- WMo [Cmmm], +4.5% biaxial strain in the (010) plane: LDA cell parameter a 3.269 angstrom, b-axis length 4.252 angstrom, c lattice constant 4.631 angstrom, ρ_calc 14.43 g/cc, average nearest-neighbour interatomic distance 2.682 angstrom, minimum first-shell coordination distance d_min of Mo 2.682 angstrom